[B2GP-PLYP-D3(BJ)//ωB97X-D3(BJ)] Cr(CO)5(PH3)(g) dissociating to Cr(CO)4(PH3)(g) and CO(g) (remark: not checked against measurements): bond dissociation energy at 0 K = 2.07 eV
[HSE06 on r2SCAN geometries] amorphous indium gallium zinc oxide with an atomic ratio of In:Ga:Zn = 1:3:6, Zn atom (neighbours O at 1.89, 2.00 and 2.02 Å; H at 1.65 Å; nearest metal Zn at 2.90 Å; 1.65 Å from the defect) at an O vacancy holding one H (charge +1; as H on metal; the missing O was bonded to 1 In, 1 Ga and 2 Zn; nearest metals Zn at 1.9 Å, Zn at 2.0 Å, Ga at 2.4 Å, In at 2.4 Å and Zn at 2.9 Å) (remark: such values missed their lab check; a learned potential made the glass): quadrupole coupling C_Q of ⁶⁷Zn = 18.4 MHz, field-gradient asymmetry η = 0.75
[r2SCAN] zirconium nitride (space group No. 225), (210) slab, slab thickness 15.4 Å, 1×1 surface unit cell, geometry optimized, interplanar distance at the cut 1.03 Å, mixed Zr/N termination on both faces, uppermost N atom (remark: r2SCAN probably overstates the clean faces' magnetism): outward displacement from the bulk site = -0.04 Å, lateral displacement from the bulk site = 0.10 Å, Bader charge = -1.82 e, shortest N-Zr distance = 2.155 Å
[LAK on r2SCAN geometries] amorphous In-Ga-Zn oxide (In:Ga:Zn = 3:1:1), O atom (bonded to 2 In and 2 Zn; to 2 In, 1 Ga and 2 Zn without the defect; 2.84 Å from the defect) at an O vacancy holding one H (charge +1; as H on metal; the missing O was bonded to 2 In and 2 Zn; nearest metals Zn at 1.7 Å, Zn at 1.8 Å, In at 2.5 Å, In at 2.7 Å and Zn at 3.6 Å) (remark: such values missed their lab check; a learned potential made the glass): quadrupole coupling C_Q of ¹⁷O = -1.57 MHz
[r2SCAN+rVV10] α-cristobalite SiO2(101) slab with 4.9 single Si–OH groups per square nanometer of surface, reaction O-InMe2* + tBuOH → O-InMe(OtBu)* + CH4 (co-reactant's ligand exchange; following O-H* + InMe3 → O-InMe2* + CH4; the grafted In is bonded to one O and one OH of the surface), slab area 1.63 nm² per cell (remark: charges from the smooth valence density): Bader charge of the reacting In atom at the transition state = 1.64 e, Bader charge of the reacting C atom at the transition state = -0.43 e
[r2SCAN+rVV10//rev-vdW-DF2] reaction Me-amd* → CH3NC(CH3)NCH2* + H* on Ru(10-15) precovered with 17.7 Si per nm², 1.35 nm² cell, Me-amd: N,N'-dimethylacetamidinate (remark: the same calculation in rev-vdW-DF2 missed its lab check on clean surfaces' barriers; an adsorbed state may be short-lived; the surface itself rearranges; the layer rearranges into a lower form than its reference; the layer is metastable; a lower path, on which other bonds change too, may exist): reverse activation barrier from the separately adsorbed products = 2.09 eV
[DD-r2SCAN] beta-gallium oxide (space group No. 12), Li–vacancy defect pair (Li_Ga–V_O), Ga site with 6 O neighbours at a mean 2.00 Å and O site with 3 Ga neighbours at a mean 1.87 Å, magnetic moment 1 μ_B at q = -1 and 0 μ_B at q = -2, metastable configuration at q = -1 (remark: one charge is never the lowest (negative U); the host also self-traps holes; such values missed their lab check): vertical emission energy if radiative (hole capture at charge -2) = 1.99 eV, vertical photoionization energy (hole release from charge -1) = 4.91 eV
[r2SCAN molecular dynamics] hafnium oxide, recoil event initiated on the hafnium sublattice, monoclinic (baddeleyite), β = 99° with a < b < c, 7-coordinated by O, N = 192, T = 0 K, recoil direction d = [-1 0.71 -0.52], 22° from the direction to a bonded neighbour, 0.8 Å miss distance from the O atom 4.9 Å ahead, one trajectory, recoil energy 32.6 eV: number of vacant Hf sites left = 0.00, number of vacant O sites left = 1, number of atoms left out of place (interstitial, shifted or on another element's site) = 1, number of atoms that took a like atom's site = 2, final distance of the struck atom from its site = 0.2 Å